[r2SCAN meta-GGA] fcc Au Σ9 (221)[1-10] symmetrical tilt grain boundary with Sn impurity, substitutional at an Au site 0.6 Å from the GB plane, one solute per 0.77 nm² (remark: this method missed its lab check): dopant or impurity segregation energy, bulk Au substitutional site as zero (negative if trapped) = -0.35 eV